Simulation summary

[r2SCAN+rVV10 with HSE06 band edges] monolayer PtS2 on Mo(110) (remark: this method failed a lab check: a barrier's change between two contacts, against spectra): electron Schottky barrier = 1.252 eV, hole Schottky barrier = 1.398 eV
[r2SCAN meta-GGA] interfacial Sn on Ge lattice sites at the Al(001)/Ge(001) contact, areal density 1.55 × 10¹⁴ cm⁻² (remark: an idealized interface; this method failed its lab check): n-type Schottky barrier height = 0.15 eV, barrier height for hole injection from the contact = 0.20 eV
[r2SCAN+rVV10 with HSE06 band edges] Ni2In3(10-10) [P-3m1] deposited on CdCN2(01-12) [R-3m] (remark: this method failed a lab check: a barrier's change between two metals on one substrate): electron Schottky barrier = 2.13 eV, hole Schottky barrier = 1.47 eV
[r2SCAN+rVV10 with HSE06 band edges] Co2MnSi(110) [Fm-3m] deposited on Sb2Se3(100) [Pnma] (remark: this method failed a lab check: a barrier's change between two metals on one substrate): electron Schottky barrier = 0.36 eV, hole Schottky barrier = 0.98 eV